Simulation summary

EAM (force field) run on (100)-oriented tetragonal Zr6AuAg surface (I4/mmm), 4.5-Å-thick slab finished: surface energy = 1.37 J/m2
r2SCAN run on (100)-oriented tetragonal Sr2Cu2ZnO2Se2 surface (I4/mmm), 8.1-Å-thick slab finished: surface energy = 0.85 J/m2
optPBE-vdW run on (0001)-oriented hexagonal CmCl3 surface (P6_3/m), 4.1-Å-thick slab (remark: doubtful: it includes the strain energy of another functional's geometry) finished: surface energy = 0.17 J/m2
r2SCAN run on Sc2C (P-3m1), (10-10) surface, 5.7 Å film (remark: doubtful: the cells may differ in a second way, such as a distortion that only some of them made, so their differences needn't come from the stated change) finished: surface energy = 1.64 J/m2